Computed values

Task: estimate the rev-vdW-DF2 result for the band of the Si-H stretch of SiH2 bonded to Ge and Si (one mode per cell) at the reacting site after the step Si2H6(g) → Si2H5* + H* (at the two atoms of one dimer (bare Si and bare Ge)) on adsorbate-free Si(001)-(2x1) (in-plane cell area of 2.4 nm²) (remark: the product may have lower forms).
Answer: avg. bond length (stretching bonds) 1.500 Å

Task: estimate the rev-vdW-DF2 result for Co(tmeda)(C2H5)Cl adsorbed on Al/Co-terminated CoAl(110) (tmeda: tetramethylethylenediamine) (remark: the program warned about an electronic state; some starts fell apart, so it may be short-lived).
Answer: net QTAIM charge on the adsorbate -0.90 e, work function change upon adsorption at one adsorbate per 1.6 nm² -1.49 eV and wavenumber of the stiffest harmonic adsorbate mode 3063 cm⁻¹

Q: What does transition-state theory on ωB97M-V//r2SCAN+rVV10 give for the reaction N-H* + SiH2I2 → N-SiH2I* + HI (first ligand exchange) on β-Si3N4(0001) bearing 6.0 NH2 groups and 6.0 NH groups per nm² (A = 1.50 nm² per surface cell) (remark: r2SCAN+rVV10 missed its lab check on barriers; the products lie above the transition state)?
A: The log10 of the surface reaction rate constant in s⁻¹, starting from the adsorbed state, at 300 °C is 10.1 and the log10 of the surface reaction rate constant in s⁻¹, starting from the adsorbed state, at 400 °C is 10.4.

Task: estimate the LAK on r2SCAN geometries result for a Ga atom (bonded to 4 O; 3.60 Å from the defect) at interstitial H (charge -1; as H on metal; nearest metals Ga at 1.6 Å, In at 2.3 Å, Zn at 2.7 Å, Ga at 3.0 Å and Ga at 3.0 Å) in amorphous InGaZnO4 of low density (4.75 g/cm³) (remark: such values missed their lab check; a learned potential made the glass; usually not the lowest form at this charge; includes a lasting rearrangement of the glass; the sign means little, as η is near 1).
Answer: NQCC C_Q for Ga-71 14.8 MHz

Q: What does optB88-vdW//rev-vdW-DF2 give for CH3CH2C adsorbed on Sc/Si-terminated ScSi(010) (axes c < a < b) (remark: the same calculation in rev-vdW-DF2 missed its lab check; the program warned about an electronic state)?
A: The formation energy (reference species: CH4(g), H2(g)) is 2.48 eV.

Task: estimate the DD-r2SCAN result for a Mn-for-Si substitution (Mn_Si) in 3C-SiC (F-43m, cubic) (lowest-energy structure taken separately for each charge) (remark: not checked against measurements).
Answer: relaxation volume of the defect with charge 0 3.1 Å³, minimum dE_f/dε over defect orientations for biaxial tensile strain in the (001) plane, charge state 0 -103 meV/%, max. slope of formation energy vs. (001) biaxial tensile strain across orientational variants of the defect, charge 0 21 meV/%, rate of change of the formation energy with uniaxial-stress tensile strain along [110], q = 0, lowest value over orientations -55 meV/% and strain derivative of the defect formation energy for uniaxial stress along [110] (tensile strain positive), charge state 0, maximum over defect orientations 11 meV/%

Task: estimate the CCSD(T)//PBE0-D3(BJ) result for the gas-phase reaction CH3C(CH3)O → CH3CO + CH3.
Answer: ΔH_rxn at 298 K 348.7 kJ mol⁻¹

Q: What does r2SCAN+rVV10 give for C_S in free-standing monolayer 2H-MoS2 (remark: not checked against measurements)?
A: The formation energy when neutral (from graphite and α-S) is 3.88 eV.

Task: estimate the harmonic transition-state theory on rev-vdW-DF2 result for bond scission in adsorbed H2O2 to give 2 OH* on Cu(111) (remark: this method missed its lab check on barriers).
Answer: log10 k_fwd (s⁻¹) at 200 °C 11.9, log10 k_fwd (s⁻¹) at 300 °C 12.0, log10 k_fwd (s⁻¹) at 400 °C 12.1, base-10 logarithm of the per-site reverse rate constant in s⁻¹ at 300 °C and unit coverages -15.0 and log10 γ at 300 °C, γ = reaction probability per gas-surface collision -0.3

Task: estimate the ωB97M-V/SMD//B3LYP-D4 result for the second transition state in the aqueous cleavage of the Ge-Si bond of Ge(SiH3)(OH)2-SiH3 (a cluster model of SiGe) by water (helped by ethylenediamine) (3 further explicit waters, etchant at 1 mol/L, associative path; at this point: Ge-Si breaks).
Answer: Wiberg bond order between the central Ge and the leaving Si 0.21, IAO charge on the central Ge atom 1.24 e and partial charge on the leaving silicon from intrinsic atomic orbital analysis -0.25 e

Q: What does transition-state theory on rev-vdW-DF2//r2SCAN+rVV10 give for RuO4 adsorbed on bare ruthenium(0001) (10 Pa gas pressure, 1.01 nm² cell) (remark: this method missed its lab check on desorption; a lower, reacted state exists)?
A: The log10 θeq of the intact molecule at 250 °C, neglecting reactions is 0.0.

Q: What does DFT-r2SCAN give for amorphous TiSi with one added Ag atom (largest interstitial voids as initial sites, relaxed, arithmetic mean over sites) (remark: a learned potential made the glass)?
A: The net atomic charge of Ag from Bader analysis, saddle point of the easiest hop is -0.80 e, the Bader volume of Ag at the transition state of the easiest hop is 19.3 Å³, the atomic magnetic moment of Ag at the saddle of the minimum-barrier hop is 0.0 Bohr magnetons and the closest-atom distance from Ag at the transition state of the lowest-barrier diffusion hop is 2.39 Å.

Task: estimate the CCSD(T)//ωB97X-D3(BJ) result for the gas-phase dissociative ionization e⁻ + SiCl2(NH2)2 → SiCl(NH2)2 + Cl⁺ + 2 e⁻ (remark: not checked against measurements).
Answer: 0 K thermochemical limit for the reaction 17.85 eV

Task: estimate the scalar-relativistic LDA result for an isolated neutral Zn–Ga atom pair (pair energy minus the sum of the isolated-atom energies, lowest state found) (remark: not checked against measurements).
Answer: potential energy of interaction with the atoms 0.6 Å apart 803.4 eV, potential energy of interaction with the atoms 0.7 Å apart 465.8 eV, potential energy of interaction with the atoms 0.8 Å apart 279.2 eV, potential energy of interaction with the atoms 0.9 Å apart 168.8 eV, potential energy of interaction with the atoms 1 Å apart 100.1 eV and potential energy of interaction with the atoms 1.1 Å apart 60.91 eV

Task: estimate the r2SCAN+rVV10//rev-vdW-DF2 result for CH2C(O)CHCHCHC* + O* → CH2C(O)CCHCHC* + OH* on Rh(211) (remark: not checked against measurements; the slab's lower magnetic state isn't used).
Answer: energy change of the surface reaction, each species adsorbed on its own -0.41 eV

Q: What does HSE06 on r2SCAN+rVV10 geometries give for Ce-doped Pbcn Hf0.25Zr0.75O2 (3.12 cat.% Ce) (fully relaxed Zr24Hf7CeO64 supercell, one special quasi-random structure) (remark: not checked against measurements)?
A: The calculated band gap Eg (counting any defect levels) is 4.23 eV.

Task: estimate the DFT-r2SCAN result for AlN (wurtzite), Mg content 25% and V content 12.5% of cation sites (fully relaxed Al30Mg12V6N48 supercell, one special quasi-random structure) (remark: the same calculation in r2SCAN+rVV10 missed its lab check; the gap is narrow, which makes responses unsure).
Answer: kt² 8.6 %

Task: estimate the transition-state theory on r2SCAN+rVV10 result for MoCl5 adsorbed on a full inhibitor layer of aniline (bound by aniline → C6H6N* + ½ H2; 2.0 per nm²), less one molecule per cell, on bare tungsten(110) (A = 1.48 nm² per cell) (remark: not checked against measurements; with estimated vibrations).
Answer: Arrhenius Ea for molecular desorption at 400 °C 7.13 eV, log10 of the pre-exponential for desorption of the adsorbed molecule without reaction, in s⁻¹, at 400 °C 18.7, base-10 logarithm of the rate constant for desorption of the intact molecule in s⁻¹ at 250 °C -50.0, base-10 logarithm of the rate constant for desorption of the intact molecule in s⁻¹ at 400 °C -34.7 and base-10 logarithm of the rate constant for desorption of the intact molecule in s⁻¹ at 550 °C -25.0

Q: What does r2SCAN with HSE06 band edges give for As at an interstitial site (As_i) in polar orthorhombic ZrO2 (remark: a lower state may be missing; such peaks were too low in GaN)?
A: The PL peak position for radiative electron capture by the +2 charge state is 1.75 eV.

Task: estimate the CCSD(T)//ωB97X-D3(BJ) result for gaseous FeH2(CO)2 (name: dicarbonyldihydridoiron) (remark: not checked against measurements).
Answer: vertical ionization energy 9.02 eV, adiabatic ionization energy (rearranged cation) 6.87 eV, adiabatic electron affinity 1.80 eV and vertical electron detachment energy of the anion 2.39 eV

Task: estimate the r2SCAN-D4/SMD//B3LYP-D4 result for the aqueous cleavage of the Si-N bond of SiF3-N(SiH3)2 (a cluster model of silicon nitride) by water (helped by NH3) (3 further explicit waters, etchant at 1 mol/L, associative path) (remark: this method missed its lab check; the change with temperature is unreliable; ωB97M-V's Si-N barriers are far below those from measured etch rates).
Answer: log10 of the pseudo-first-order Eyring rate constant per bond in s⁻¹ at 80 °C and 1 mol/L etchant 6.0

Q: What does ωB97M-V/SMD//B3LYP-D4 give for the aqueous cleavage of the Ge-N bond of Ge(OH)3-NHGeH3 (a cluster model of germanium oxynitride) by H3PO4 (associative attack at 1 molar etchant, with 3 more water molecules included explicitly) (remark: this method missed its lab check)?
A: The Gibbs energy change ΔG for forming the prereaction complex from the separated reactants at 25 °C is -2.4 kJ mol⁻¹, the G_rel of the 1st TS (forming Ge–O bond, 25 °C, zero at separated reactants) is 4.6 kJ mol⁻¹, the G(adduct intermediate) − G(separated reactants) at 25 °C is -29.7 kJ mol⁻¹, the Gibbs free energy of TS2 (Ge–N bond cleavage) relative to the separated reactants at 25 °C is 14.8 kJ mol⁻¹ and the ΔG(separated reactants → product complex) at 25 °C is -35.2 kJ mol⁻¹.

Q: What does ωB97M-V//r2SCAN+rVV10 give for the reaction InCH3(g) + H* → InH(CH3)* (insertion in a surface bond) at a surface Ga atom on H-covered GaN(0001) (H on three top atoms in four, 1.05 nm² cell) (remark: not checked against measurements; other bonds change too)?
A: The energy barrier of the reverse step is 1.78 eV.

Q: What does DFT-HSE06 give for a Si-for-O substitution (Si_O) in ferroelectric NbLiO3?
A: The nearest-neighbour distance dNN of Si (neighbour: O), charge +1 is 1.68 Å, the silicon displacement from the lattice site in the +1 charge state is 1.09 Å, the nearest-neighbour distance dNN of Si (neighbour: O), charge -1 is 1.69 Å, the silicon displacement from the lattice site in the -1 charge state is 0.76 Å, the nearest-neighbour distance dNN of Si (neighbour: O), charge -2 is 1.74 Å and the silicon displacement from the lattice site in the -2 charge state is 0.97 Å.